{"compound": "monoclinic vanadium(III) fluoride", "space_group": "P2₁/c, no. 14", "method": "r2SCAN+U", "opposite-spin valence band edge below the VBM [eV]": 3.80, "conduction band edge splitting ΔEc between spin channels [eV]": 1.16}
{"compound": "triclinic AgCu₂SiF₈", "space_group": "P1̄, no. 2", "method": "r2SCAN+U", "opposite-spin valence band edge below the VBM [eV]": 1.25, "conduction band edge splitting ΔEc between spin channels [eV]": 1.32}
{"compound": "trigonal NaZnCrF₆ (sodium zinc chromium fluoride)", "space_group": "P3̄1c, no. 163", "method": "r2SCAN+U", "opposite-spin valence band edge below the VBM [eV]": 1.41, "conduction band edge splitting ΔEc between spin channels [eV]": 0.67}
{"compound": "trigonal CoU₂O₆ (cobalt uranium oxide)", "space_group": "P321, no. 150", "method": "r2SCAN+U", "opposite-spin valence band edge below the VBM [eV]": 0.11, "conduction band edge splitting ΔEc between spin channels [eV]": 0.02}